According to r2SCAN linear response, Monte Carlo, Fe₇CoRh₆ [R-3] (transition: Curie) has a linear-response Curie temperature TC of 1136 K.
According to r2SCAN linear response, Monte Carlo, L12 FeNi₃ [Pm-3m] (transition: Curie) has a linear-response Curie temperature TC of 1482 K. As measured, it has a Curie temperature of 863 K (Cu3Au type (L1_2), ordered, rapid heating).
At the r2SCAN linear response, Monte Carlo level, CsMgMnBi₂ [P4₂/mmc] (transition: Curie) shows a linear-response Curie temperature TC of 529 K.
At the r2SCAN linear response, Monte Carlo level, ferric oxide [P-1] shows a linear-response Curie temperature TC of 951 K. When Fe2O3 (γ (spinel), Fd-3m) is measured, the Curie temperature is 575 °C.
At the r2SCAN linear response, Monte Carlo level, CaFe₁₂O₁₉ [P6₃/mmc] shows a linear-response Curie temperature TC of 756 K. Experiment gives it a Curie temperature of 445 °C (M-type hexagonal ferrite (magnetoplumbite)).